Simulation summary

formula & method & remark & energy of the segregated solute minus that at its most stable site in bulk Ru [eV] \\
\hline
W diffusion along the (21-31) twin boundary in hcp Ru & RPBE & the same calculation in r2SCAN missed its lab check & -0.20 \\